First-principles data

At the r²SCAN+SOC level, AgInSn in #10 shows a N(E) within ~0.2 eV of E_F of 0.338 states/eV per atom.
At the r2SCAN meta-GGA level, TaP2 in #2 shows an a of 3.293 Å, a b-axis lattice constant of 4.726 Å, a lattice constant c of 6.802 Å, a ρ_calc of 8.434 g/cc, a mean nearest-neighbour distance of 2.455 Å and an avg. NN distance (P) of 2.397 Å. As measured, TaP2 (NbAs2 type, C2/m) has a density of 8.41 g/cm³.
At the PBEsol+DMFT level, WCoCuAl in #99 (remark: doubtful: differences from other cells or methods may come from unequal k-meshes, smearings or other settings) shows a mass enhancement factor of 1.308.
According to PBEsol+SOC, MgScTi in #156 has a mean atomic volume of 20.5 Å^3/atom.
According to GGA-PBEsol, Rb2Na2TiSe4 in C222 has a directional harmonic mean hole mass ⟨1/m_h*⟩⁻¹ of 1.214 m_0 and a highest phonon frequency at q = 0 for the cell used in the calculation of 342.2 cm^-1.
According to HSE06 hybrid DFT, Fr2Cs3NaH6 in #8 has a mean atomic volume of 30.3 Å^3/atom.
At the HSE06 hybrid DFT level, Cs6OTeS in #156 (remark: doubtful: it includes the strain energy of another functional's geometry) shows a ΔH_mix relative to Cs6OTe2 (P-3m1) and Cs6OS2 (P-3m1) of 12.26 meV/atom.
According to PBEsol on HSE06 bands+SOC, BeS in #136 (-0.5% uniaxial strain parallel to [001]) has an orientation-averaged electron mobility at room temperature of 389.3 cm²/Vs, a longitudinal electron mobility (parallel to stress, 300 K) of 349.2 cm²/Vs, a mean electron mobility transverse to the applied stress at room temperature of 409.3 cm²/Vs, a directionally averaged hole mobility at room temperature of 112.6 cm²/Vs, a longitudinal hole mobility μ_h (along the stress, T = 300 K) of 78.67 cm²/Vs and a mean transverse hole mobility μ_h (⊥ loading axis, T = 300 K) of 129.5 cm²/Vs.
At the GGA-PBEsol level, PdNiGe in #129 (-0.75% (110) biaxial strain) (remark: without LO-TO splitting) shows a highest Γ-point phonon frequency of 308 cm^-1.
At the GGA-PBEsol level, Cs2KMoF6 in Fm-3m shows a mean atomic volume of 19.2 Å^3/atom.
According to HSE06 hybrid DFT, SrLa2Ag in #99 has a N(E) within ~0.2 eV of E_F of 1.022 states/eV per atom.
According to GGA-PBEsol, CuGa2AsTe2 in I-4m2 has a calculated E_g of 0.00 eV.